Calculations on holes in GaNbO4 in I-4 with r²SCAN + spin-orbit coupling (remark: The holes are so heavy that they may hop rather than move in bands, which the calculation assumes) yield a 300 K Seebeck coefficient when doped to 1e+18 carriers per cubic centimeter of 842 uV/K, a 300 K Seebeck coefficient when doped to 1e+19 carriers per cubic centimeter of 643 uV/K, a 300 K Seebeck coefficient when doped to 1e+20 carriers per cubic centimeter of 445 uV/K and a 300 K Seebeck coefficient when doped to 1e+21 carriers per cubic centimeter of 246 uV/K. With r²SCAN + spin-orbit coupling, we obtain for mobile electrons in ordered Hf$_{0.5}$Zr$_{0.5}$O$_{2}$ in I4$_{1}$md, tetragonal a 300 K Seebeck coefficient when doped to 1e+18 carriers per cubic centimeter of -698 uV/K, a 300 K Seebeck coefficient when doped to 1e+19 carriers per cubic centimeter of -500 uV/K, a 300 K Seebeck coefficient when doped to 1e+20 carriers per cubic centimeter of -307 uV/K and a 300 K Seebeck coefficient when doped to 1e+21 carriers per cubic centimeter of -136 uV/K. With r²SCAN + spin-orbit coupling, we obtain for mobile electrons in MgBeSi$_{2}$P$_{4}$ in I$\bar{4}$, tetragonal a 300 K Seebeck coefficient when doped to 1e+18 carriers per cubic centimeter of -380 uV/K, a 300 K Seebeck coefficient when doped to 1e+19 carriers per cubic centimeter of -193 uV/K, a 300 K Seebeck coefficient when doped to 1e+20 carriers per cubic centimeter of -86 uV/K and a 300 K Seebeck coefficient when doped to 1e+21 carriers per cubic centimeter of -35 uV/K. Calculations on p-type carriers in SrMg$_{2}$Ga$_{2}$N$_{4}$ in Cm, monoclinic with r²SCAN + spin-orbit coupling yield a 300 K Seebeck coefficient when doped to 1e+18 carriers per cubic centimeter of 713 uV/K, a 300 K Seebeck coefficient when doped to 1e+19 carriers per cubic centimeter of 515 uV/K, a 300 K Seebeck coefficient when doped to 1e+20 carriers per cubic centimeter of 324 uV/K and a 300 K Seebeck coefficient when doped to 1e+21 carriers per cubic centimeter of 154 uV/K. Calculations on p-type carriers in GaRhS$_{3}$ in Pnma, orthorhombic with r²SCAN + spin-orbit coupling yield a 300 K Seebeck coefficient when doped to 1e+18 carriers per cubic centimeter of 602 uV/K, a 300 K Seebeck coefficient when doped to 1e+19 carriers per cubic centimeter of 407 uV/K, a 300 K Seebeck coefficient when doped to 1e+20 carriers per cubic centimeter of 232 uV/K and a 300 K Seebeck coefficient when doped to 1e+21 carriers per cubic centimeter of 100 uV/K. Calculations on mobile electrons in O3-NaRhO$_{2}$ with r²SCAN + spin-orbit coupling yield a 300 K Seebeck coefficient when doped to 1e+18 carriers per cubic centimeter of -645 uV/K, a 300 K Seebeck coefficient when doped to 1e+19 carriers per cubic centimeter of -447 uV/K, a 300 K Seebeck coefficient when doped to 1e+20 carriers per cubic centimeter of -254 uV/K and a 300 K Seebeck coefficient when doped to 1e+21 carriers per cubic centimeter of -95 uV/K. With r²SCAN + spin-orbit coupling, we obtain for p-type carriers in α-BiB$_{3}$O$_{6}$ in C2, monoclinic a 300 K Seebeck coefficient when doped to 1e+18 carriers per cubic centimeter of 645 uV/K, a 300 K Seebeck coefficient when doped to 1e+19 carriers per cubic centimeter of 447 uV/K, a 300 K Seebeck coefficient when doped to 1e+20 carriers per cubic centimeter of 252 uV/K and a 300 K Seebeck coefficient when doped to 1e+21 carriers per cubic centimeter of 78 uV/K. Calculations on p-type carriers in hydrophilite (CaCl$_{2}$) with r²SCAN + spin-orbit coupling yield a 300 K Seebeck coefficient when doped to 1e+18 carriers per cubic centimeter of 731 uV/K, a 300 K Seebeck coefficient when doped to 1e+19 carriers per cubic centimeter of 533 uV/K, a 300 K Seebeck coefficient when doped to 1e+20 carriers per cubic centimeter of 341 uV/K and a 300 K Seebeck coefficient when doped to 1e+21 carriers per cubic centimeter of 174 uV/K. With r²SCAN + spin-orbit coupling, we obtain for electrons in Hg3O2Cl2 in P21/c (remark: The undoped crystal's own electrons and holes change the coefficient by 10 μV/K or more up to 10¹⁸ per cm³ at 600 K and up to 10¹⁹ at 900 K, and the second set's often at heavier doping and lower temperature too. Those values hang on the gap, and on giving electrons and holes the same relaxation time. r2SCAN usually makes a gap too narrow. HSE06 gives these bands a gap of 1.29 eV) a 300 K Seebeck coefficient when doped to 1e+18 carriers per cubic centimeter of -342 uV/K, a 300 K Seebeck coefficient when doped to 1e+19 carriers per cubic centimeter of -157 uV/K and a 300 K Seebeck coefficient when doped to 1e+20 carriers per cubic centimeter of -40 uV/K. With r²SCAN + spin-orbit coupling, we obtain for holes in Mg4GeSi in P4/mmm (remark: The undoped crystal's own electrons and holes change the coefficient by 10 μV/K or more up to 10¹⁹ per cm³ at 600 K and up to 10²⁰ at 900 K, and the second set's often at heavier doping and lower temperature too. Those values hang on the gap, and on giving electrons and holes the same relaxation time. r2SCAN usually makes a gap too narrow. HSE06 gives these bands a gap of 0.39 eV) a 300 K Seebeck coefficient when doped to 1e+18 carriers per cubic centimeter of 533 uV/K, a 300 K Seebeck coefficient when doped to 1e+19 carriers per cubic centimeter of 342 uV/K, a 300 K Seebeck coefficient when doped to 1e+20 carriers per cubic centimeter of 166 uV/K and a 300 K Seebeck coefficient when doped to 1e+21 carriers per cubic centimeter of 47 uV/K. Calculations on electrons in Ba2Sc2(B2O5)(BO3)2 in C2/c with r²SCAN + spin-orbit coupling yield a 300 K Seebeck coefficient when doped to 1e+18 carriers per cubic centimeter of -639 uV/K, a 300 K Seebeck coefficient when doped to 1e+19 carriers per cubic centimeter of -441 uV/K, a 300 K Seebeck coefficient when doped to 1e+20 carriers per cubic centimeter of -245 uV/K and a 300 K Seebeck coefficient when doped to 1e+21 carriers per cubic centimeter of -52 uV/K. Calculations on mobile electrons in CaRhF$_{5}$ in C2/c, monoclinic with r²SCAN + spin-orbit coupling (remark: The undoped crystal's own electrons and holes change the coefficient by 10 μV/K or more up to 10¹⁸ per cm³ at 900 K, and the second set's often at heavier doping and lower temperature too. Those values hang on the gap, and on giving electrons and holes the same relaxation time. r2SCAN usually makes a gap too narrow. HSE06 gives these bands a gap of 3.11 eV) yield a 300 K Seebeck coefficient when doped to 1e+18 carriers per cubic centimeter of -718 uV/K, a 300 K Seebeck coefficient when doped to 1e+19 carriers per cubic centimeter of -520 uV/K, a 300 K Seebeck coefficient when doped to 1e+20 carriers per cubic centimeter of -323 uV/K and a 300 K Seebeck coefficient when doped to 1e+21 carriers per cubic centimeter of -131 uV/K.